Computed values

rSCAN gives Ta5W in P-3m1, no. 164 (at 16 GPa) a DOS near EF (about ±0.2 eV) of 1.018 states/eV per atom.
SCAN+rVV10 gives RbSnTe2F in P21/m, no. 11 (on the lattice of RbSnSe2F) a DOS near EF (about ±0.2 eV) of 0.181 states/eV per atom.
HSE gives Nb3Pd2 in I4/mmm (+3% biaxial strain in the (001) plane, other dimensions held) a DOS near EF (about ±0.2 eV) of 0.713 states/eV per atom, an E(ε) − E(0) of 38.93 meV atom⁻¹ and an average of the two in-plane principal stresses (tension taken as positive) of 11.87 GPa.
optPBE-vdW gives NiCu2 in I4/mmm (on the lattice of PdCu2) a DOS near EF (about ±0.2 eV) of 0.583 states/eV per atom and a Fermi-surface average of vF of 4.137 10⁵ m/s.
r²SCAN predicts that PtGaGe in F-43m, no. 216 (on the lattice of CoGaGe) has a DOS near EF (about ±0.2 eV) of 0.289 states/eV per atom, a Fermi-surface average of vF of 10.16 10⁵ m/s, a directionally averaged bare plasma frequency of 7.874 eV and a ρ × λ (directional average) of 9.108 10⁻¹⁶ Ω m².
WC predicts that SnGe in Pmma, no. 51 has a DOS near EF (about ±0.2 eV) of 0.103 states/eV per atom.
optB88-vdW gives ZrTi3O2S2 in P3m1, no. 156 a DOS near EF (about ±0.2 eV) of 0.707 states/eV per atom.
AM05 gives Ti2MoSn in Ama2, no. 40 a DOS near EF (about ±0.2 eV) of 1.379 states/eV per atom.
DFT-LDA gives YPd2Al in P63/mmc, no. 194 (at 12 GPa) a DOS near EF (about ±0.2 eV) of 0.530 states/eV per atom.
GGA-PBEsol gives SrPb2Bi in P4/mmm (-0.8% biaxial strain in the (110) plane) a DOS near EF (about ±0.2 eV) of 0.566 states/eV per atom, a Fermi-surface average of vF of 6.221 10⁵ m/s, an E(ε) − E(0) of 1.002 meV atom⁻¹ and an average of the two in-plane principal stresses (tension taken as positive) of -0.623 GPa.
GGA-PBEsol predicts that Ti5Nb3 in P4/mmm has a DOS near EF (about ±0.2 eV) of 1.760 states/eV per atom, a G_VRH of 21.99 GPa, an E_VRH of 62.56 GPa, a C11 of 168.3 GPa, a C12 of 113.3 GPa and a C13 of 120.0 GPa.
AM05 predicts that SrAuZn2Ge in I4mm, no. 107 (on the lattice of CaAuZn2Ge) has a DOS near EF (about ±0.2 eV) of 0.300 states/eV per atom.
WC predicts that BaTiAs2 in P63/mmc, no. 194 (on the lattice of BaHfAs2) has a DOS near EF (about ±0.2 eV) of 0.314 states/eV per atom.
HSE predicts that Sc2P in P4/nmm, no. 129 (on the lattice of Sc2As) has a DOS near EF (about ±0.2 eV) of 0.615 states/eV per atom.
HSE predicts that Zr2MoAu in Fm-3m, no. 225 (+2% biaxial strain in the (001) plane) has a DOS near EF (about ±0.2 eV) of 0.738 states/eV per atom, a Fermi-surface average of vF of 4.073 10⁵ m/s, an E(ε) − E(0) of 9.274 meV atom⁻¹ and an average of the two in-plane principal stresses (tension taken as positive) of 4.107 GPa.
HSE gives HfZrMoPd in P4mm, no. 99 a DOS near EF (about ±0.2 eV) of 0.530 states/eV per atom and a Fermi-surface average of vF of 4.733 10⁵ m/s.
GGA-PBEsol gives Ge3Pb6C in R3m, no. 160 a DOS near EF (about ±0.2 eV) of 0.253 states/eV per atom.
r2SCAN+SOC predicts that AgInSn in P2/m, no. 10 has a DOS near EF (about ±0.2 eV) of 0.338 states/eV per atom.
HSE predicts that CaZr2Ni2 in I4/mmm, no. 139 (on the lattice of CaZr2Ir2) has a DOS near EF (about ±0.2 eV) of 0.456 states/eV per atom.
r2SCAN-L predicts that BaAg2Ga2 in I4/mmm, no. 139 has a DOS near EF (about ±0.2 eV) of 0.533 states/eV per atom.
DFT-LDA gives TiMo4Al3 in I4/mmm, no. 139 (on the lattice of TiCu4Al3) a DOS near EF (about ±0.2 eV) of 1.047 states/eV per atom.
r²SCAN gives MoAlGe in P3212, no. 153 a DOS near EF (about ±0.2 eV) of 0.569 states/eV per atom.
rev-vdW-DF2 predicts that Mg4IrPtSi2 in P-6m2, no. 187 (on the lattice of Mg4IrPtAl2) has a DOS near EF (about ±0.2 eV) of 0.165 states/eV per atom.
optB86b-vdW gives Ga2TeSe in R-3m (+1.5% shear strain between [11-20] and [1-100]) a DOS near EF (about ±0.2 eV) of 0.403 states/eV per atom and a Fermi-surface average of vF of 9.460 10⁵ m/s.